vapor-phase oxidative addition (OA) step Ru(CH2CHCH2)2 + HCl → RuH(CH2CHCH2)2Cl by ωB97X-D3(BJ) -> atomic charge of Ru in the first reactant from Hirshfeld population analysis 0.36 e, length of the reacting Cl–H bond in the second reactant 1.28 Å, Mayer bond order (MBO) of the reactive Cl–H bond in the second reactant 0.99, charge on the chlorine centre in the second reactant by Hirshfeld partitioning -0.13 e